First-principles data

## AcBLi<sub>2</sub>SSe<sub>3</sub> [Cm]
AK13 results
one-third of the trace of the high-frequency dielectric tensor: 5.218
n<sub>avg</sub> (long-wavelength limit, mean over directions): 2.284

## Mg<sub>2</sub>S<sub>5</sub>Zn<sub>3</sub> [R3m]
r²SCAN+D3(BJ) results
one-third of the trace of the high-frequency dielectric tensor: 4.697
n<sub>avg</sub> (long-wavelength limit, mean over directions): 2.167
Δn (n<sub>e</sub> − n<sub>o</sub>): -0.028

## GaInNa<sub>2</sub>S<sub>4</sub> [I-4]
AK13 results
one-third of the trace of the high-frequency dielectric tensor: 3.603
n<sub>avg</sub> (long-wavelength limit, mean over directions): 1.898
Δn (n<sub>e</sub> − n<sub>o</sub>): 0.003

## NiAs-type MgS
LDA results
one-third of the trace of the high-frequency dielectric tensor: 5.553
n<sub>avg</sub> (long-wavelength limit, mean over directions): 2.356
Δn (n<sub>e</sub> − n<sub>o</sub>): 0.008
measured: MgS (Fm-3m): refractive index = 2.268 (at 589 nm, 298 K); MgS (rock salt, Fm-3m): electronic permittivity = 5.1

## K<sub>4</sub>SSe<sub>3</sub> [P3m1]
PBEsol results
remark: doubtful
one-third of the trace of the high-frequency dielectric tensor: 4.132
n<sub>avg</sub> (long-wavelength limit, mean over directions): 2.033

## In<sub>2</sub>MgS<sub>4</sub> [P-42m]
r2SCAN results
one-third of the trace of the high-frequency dielectric tensor: 4.901
n<sub>avg</sub> (long-wavelength limit, mean over directions): 2.214
Δn (n<sub>e</sub> − n<sub>o</sub>): -0.082

## IKO<sub>6</sub>Sr<sub>2</sub> [R-3], -1.5% biaxial strain parallel to (11-20)
r²SCAN+D3(BJ) results
one-third of the trace of the high-frequency dielectric tensor: 3.101
n<sub>avg</sub> (long-wavelength limit, mean over directions): 1.761

## body-centered tetragonal OZn
r2SCAN results
remark: doubtful: two programs disagree under PBEsol
one-third of the trace of the high-frequency dielectric tensor: 4.202
n<sub>avg</sub> (long-wavelength limit, mean over directions): 2.050
measured: OZn (wurtzite, P63mc): electronic permittivity = 3.75, refractive index = 2 (300 K)